According to G₀W₀@HSE06, Sc2TiO2S2 (P63/mmc) (start: HSE06) has a minimum direct G0W0 band gap (HSE06 starting point) of 1.03 eV and a G0W0 offset of the lowest direct gap above the band gap (HSE06 starting point) of 0.00 eV.
According to G₀W₀@HSE06, Rb7Br9 (P2/m) (start: HSE06) has a minimum direct G0W0 band gap (HSE06 starting point) of 5.29 eV and a G0W0 offset of the lowest direct gap above the band gap (HSE06 starting point) of 0.01 eV.
According to G₀W₀@HSE06, InSe (C2/m) (start: HSE06) has a minimum direct G0W0 band gap (HSE06 starting point) of 2.08 eV and a G0W0 offset of the lowest direct gap above the band gap (HSE06 starting point) of 0.00 eV. As measured, InSe (layered) has a smallest direct gap of 1.42 eV (optical).
According to G₀W₀@HSE06, ScNbN2 (P63/mmc) (start: HSE06) has a minimum direct G0W0 band gap (HSE06 starting point) of 0.56 eV and a G0W0 offset of the lowest direct gap above the band gap (HSE06 starting point) of 0.00 eV.
At the G₀W₀@HSE06 level, NaRbO (Cmcm) shows a minimum direct G0W0 band gap (HSE06 starting point) of 3.74 eV and a G0W0 offset of the lowest direct gap above the band gap (HSE06 starting point) of 0.10 eV.
At the G₀W₀@HSE06 level, WLaO4Br (P-1) (start: HSE06) shows a minimum direct G0W0 band gap (HSE06 starting point) of 5.93 eV and a G0W0 offset of the lowest direct gap above the band gap (HSE06 starting point) of 0.54 eV.
According to G₀W₀@HSE06, KGaH2 (Cmcm) has a minimum direct G0W0 band gap (HSE06 starting point) of 2.48 eV and a G0W0 offset of the lowest direct gap above the band gap (HSE06 starting point) of 0.00 eV.
At the G₀W₀@HSE06 level, ZnCsSb (P63/mmc) (start: HSE06) shows a minimum direct G0W0 band gap (HSE06 starting point) of 1.38 eV and a G0W0 offset of the lowest direct gap above the band gap (HSE06 starting point) of 0.00 eV.
At the G₀W₀@HSE06 level, MgBaAsF (P4/nmm) (start: HSE06) shows a minimum direct G0W0 band gap (HSE06 starting point) of 3.02 eV and a G0W0 offset of the lowest direct gap above the band gap (HSE06 starting point) of 0.00 eV.
At the G₀W₀@HSE06 level, Rb2O2 (Cmce) (start: HSE06) shows a minimum direct G0W0 band gap (HSE06 starting point) of 5.20 eV and a G0W0 offset of the lowest direct gap above the band gap (HSE06 starting point) of 0.00 eV.
According to G₀W₀@HSE06, Cs2Ge2O3 (I213) has a minimum direct G0W0 band gap (HSE06 starting point) of 3.57 eV and a G0W0 offset of the lowest direct gap above the band gap (HSE06 starting point) of 0.02 eV.
At the G₀W₀@HSE06 level, K3NCl6 (C2/m) (start: HSE06) shows a minimum direct G0W0 band gap (HSE06 starting point) of 5.92 eV and a G0W0 offset of the lowest direct gap above the band gap (HSE06 starting point) of 0.00 eV.
At the G₀W₀@HSE06 level, MgSe (I-43m) shows a minimum direct G0W0 band gap (HSE06 starting point) of 5.27 eV and a G0W0 offset of the lowest direct gap above the band gap (HSE06 starting point) of 0.27 eV. In experiments on MgSe (zinc blende, F-43m), the band gap is 4.05 eV (300 K).
At the G₀W₀@HSE06 level, NaSnN (P63mc) (start: HSE06) shows a minimum direct G0W0 band gap (HSE06 starting point) of 2.42 eV and a G0W0 offset of the lowest direct gap above the band gap (HSE06 starting point) of 0.25 eV.
At the G₀W₀@HSE06 level, LaSO4I (P-1) (start: HSE06) shows a minimum direct G0W0 band gap (HSE06 starting point) of 5.41 eV and a G0W0 offset of the lowest direct gap above the band gap (HSE06 starting point) of 0.06 eV.
According to G₀W₀@HSE06, CsCH3 (P63mc) (start: HSE06) has a minimum direct G0W0 band gap (HSE06 starting point) of 4.63 eV and a G0W0 offset of the lowest direct gap above the band gap (HSE06 starting point) of 0.08 eV.